First-principles data

Task: estimate the rev-vdW-DF2 result for the reaction MoH2Cp2(g) + 2 SiH4(g) → MoSi2(s) + 5 C2H2(g) + 5 H2(g) (remark: this method missed its lab check, putting depositions too far uphill).
Answer: reaction energy from total electronic energies 8.92 eV, Gibbs free energy of reaction at 200 °C and 1 bar partial pressure of each gas 3.49 eV, Gibbs free energy of reaction at 300 °C and 1 bar partial pressure of each gas 2.48 eV and Gibbs free energy of reaction at 400 °C and 1 bar partial pressure of each gas 1.46 eV

Q: What does optB88-vdW//rev-vdW-DF2 give for the reaction Ru3(CO)12(g) → 3 Ru(s) + 6 C(s) + 6 CO2(g) (remark: this method missed its lab check, putting depositions too far uphill)?
A: The reaction energy from total electronic energies is -5.04 eV, the Gibbs free energy of reaction at 200 °C and 1 bar partial pressure of each gas is -7.40 eV, the Gibbs free energy of reaction at 300 °C and 1 bar partial pressure of each gas is -7.89 eV and the Gibbs free energy of reaction at 400 °C and 1 bar partial pressure of each gas is -8.35 eV.

Q: What does rev-vdW-DF2 give for the overall reaction TiCl4(g) + (7/6) Al(CH3)3(g) = TiAl(s) + (1/6) AlCl3(g) + (7/2) CH3Cl(g) (remark: this method missed its lab check, putting depositions too far uphill)?
A: The reaction energy from total electronic energies is 4.09 eV, the Gibbs free energy of reaction at 200 °C and 1 bar partial pressure of each gas is 3.56 eV, the Gibbs free energy of reaction at 300 °C and 1 bar partial pressure of each gas is 3.44 eV and the Gibbs free energy of reaction at 400 °C and 1 bar partial pressure of each gas is 3.33 eV.

Task: estimate the rev-vdW-DF2 result for the reaction IrCl(CO)3(g) + 3/2 SiH2Cl2(g) → IrSi(s) + 1/2 SiCl2(g) + 3 CO(g) + 3 HCl(g) (remark: this method missed its lab check, putting depositions too far uphill).
Answer: reaction energy from total electronic energies 2.69 eV, Gibbs free energy of reaction at 200 °C and 1 bar partial pressure of each gas -0.05 eV, Gibbs free energy of reaction at 300 °C and 1 bar partial pressure of each gas -0.57 eV and Gibbs free energy of reaction at 400 °C and 1 bar partial pressure of each gas -1.09 eV

Q: What does optB88-vdW//rev-vdW-DF2 give for the reaction 1/2 [RhCl(PF3)2]2(g) + 1/3 AlH3(N(CH3)3)(g) → Rh(s) + 1/3 AlCl3(g) + 1/3 N(CH3)3(g) + 2 PF3(g) + 1/2 H2(g) (remark: this method missed its lab check, putting depositions too far uphill)?
A: The reaction energy from total electronic energies is 0.11 eV, the Gibbs free energy of reaction at 200 °C and 1 bar partial pressure of each gas is -1.76 eV, the Gibbs free energy of reaction at 300 °C and 1 bar partial pressure of each gas is -2.11 eV and the Gibbs free energy of reaction at 400 °C and 1 bar partial pressure of each gas is -2.46 eV.

Q: What does r2SCAN+rVV10//rev-vdW-DF2 give for the reaction Mo(PhMe)2(g) + 14 O2(g) → Mo(s) + 14 CO2(g) + 8 H2(g) (remark: this method missed its lab check, putting depositions too far uphill)?
A: The reaction energy from total electronic energies is -54.09 eV, the Gibbs free energy of reaction at 200 °C and 1 bar partial pressure of each gas is -58.87 eV, the Gibbs free energy of reaction at 300 °C and 1 bar partial pressure of each gas is -59.66 eV and the Gibbs free energy of reaction at 400 °C and 1 bar partial pressure of each gas is -60.47 eV.

Q: What does rev-vdW-DF2 give for the reaction NbCp(CO)4(g) + 2 SiH3N(CH3)2(g) → NbSi2(s) + 2 CH3NCH2(g) + 5/3 CH3CCH(g) + 4 CO(g) + 19/6 H2(g) (remark: this method missed its lab check, putting depositions too far uphill)?
A: The reaction energy from total electronic energies is 7.08 eV, the Gibbs free energy of reaction at 200 °C and 1 bar partial pressure of each gas is 1.20 eV, the Gibbs free energy of reaction at 300 °C and 1 bar partial pressure of each gas is 0.11 eV and the Gibbs free energy of reaction at 400 °C and 1 bar partial pressure of each gas is -0.97 eV.

Q: What does rev-vdW-DF2 give for the reaction Ru(acac)2(CO)2(g) + 1/3 Si3H8(g) → RuSi(s) + 2 CH3CHO(g) + 2 C2H4(g) + 4 CO(g) + 1/3 H2(g) (acac: acetylacetonate) (remark: this method missed its lab check, putting depositions too far uphill)?
A: The reaction energy from total electronic energies is 4.96 eV, the Gibbs free energy of reaction at 200 °C and 1 bar partial pressure of each gas is -0.71 eV, the Gibbs free energy of reaction at 300 °C and 1 bar partial pressure of each gas is -1.79 eV and the Gibbs free energy of reaction at 400 °C and 1 bar partial pressure of each gas is -2.86 eV.